Bi2Sb2S2Te3Se (space group Cm)
functional: DFT (LDA)
remark: doubtful: it includes the strain energy of another functional's geometry
energy of mixing from BiSbSTe2 and BiSbSSe2 in the Cm structure: 12.46 meV/atom

BiSbSTeSe (space group Cm)
functional: DFT (LDA)
remark: doubtful: it includes the strain energy of another functional's geometry
energy of mixing from BiSbSTe2 and BiSbSSe2 in the Cm structure: 11.74 meV/atom